DFT results

A (101) slab of BeCu$_{2}$I$_{4}$ (space group I$\bar{4}$2m) (21.0 Å slab) was studied in HISS+SOC, where its computed direct gap E$_{g}$,dir equals 4.082 eV.